Computed values

crystal, space group, system, theory, remark, result, lab value
tetragonal Mg-Sc-Pd compound MgSc3Pd2, P4/mmm, -, HISS, -, computed band gap E_g 0.0 eV, -
hexagonal delafossite ScCuO2, -, at 5 gigapascals, HSE06, -, computed band gap E_g 3.9 eV, ScCuO2 (phase not stated) at ambient pressure: band gap = 3.5 eV
tetragonal potassium magnesium antimonide (KMg4Sb3), P4/mmm, -, PET-MAD-S 1.6+D3(BJ) (machine-learned potential), -, lowest Γ-point phonon frequency excluding acoustic modes (imaginary reported as negative) 60.74 cm-1, -
NbSi4GeC4, Cm, -, r2SCAN, without LO-TO splitting, highest-frequency Γ mode without LO–TO splitting 833 cm-1, -
PtGe2, Pnnm, "+3.6% uniaxial strain along [001], other dimensions held", r2SCAN, without LO-TO splitting, highest-frequency Γ mode without LO–TO splitting 232 cm-1, -
rhombohedral lead tin bromide (Pb2SnBr6), R-3m, at 1 gigapascals, r2SCAN+rVV10, -, a-axis length 4.323 Å; lattice constant c 54.98 Å; mass per unit volume 5.668 g/cm3; mean distance to the closest neighbouring atom 3.006 Å; d_min(Br–first shell) 2.981 Å; maximum first-shell Br–neighbour separation r_max 3.019 Å, -
tetragonal rhodium zinc germanide (Rh2ZnGe), P4/mmm, -, AM05, -, computed band gap E_g 0.0 eV, -
rhombohedral Ca2AgO6I, R3, -, LDA, -, electron effective mass m* 0.48 m0, -
tetragonal Zr-Ti-Sn compound Zr2TiSn, P4/mmm, -, WC, -, electronic density of states near the Fermi level (within about 0.4 eV) 1.334 states/eV per atom, -
trigonal scandium lanthanum aluminum silicide (ScLaAl2Si2), P-3m1, -, HSE06, -, C33 104.6 GPa; C44 66.67 GPa; Poisson's ratio (Voigt–Reuss–Hill average) 0.218; polycrystalline longitudinal elastic wave velocity v_l 6.419 km s⁻¹; aggregate shear-wave velocity V_S 3.853 km s⁻¹; θ_D from elastic constants 465.9 K, -
rhombohedral HgZn3S3Se, R3m, -, BEEF-vdW, -, mean atomic volume 23 A^3/atom, -
hexagonal Ni-Cu-Al compound Ni2Cu3Al3, P-62m, -, SevenNet-l3i5 (machine-learned potential), -, polycrystalline shear modulus in the Voigt-Reuss-Hill approximation 46.24 GPa; polycrystalline Young's modulus (Hill) 125.2 GPa; C11 211.9 GPa; C12 133.6 GPa; C13 111.5 GPa; C33 170.2 GPa, -